Simulation summary

Q: What does r2SCAN+rVV10 with HSE06 band edges give for a cubic rubidium hexachlorotellurate (111)/hexagonal CaIn2P2(0001) stack?
A: The valence offset (film less substrate) is -1.29 eV and the conduction offset (film less substrate) is 0.645 eV.